We ran DD-PBE0 on HSE06 geometries on a gallium vacancy neighboring tellurium on the arsenic site in gallium arsenide (GaAs) (0 charge state, spin-1, near-C_3v symmetry) (remark: the ground state is unsure; probably depends on the cell's size) and found that its total net spin on arsenic atoms is 1.69 electrons, its total net spin on gallium atoms is 0.29 electrons and its total net spin on tellurium atoms is 0.02 electrons.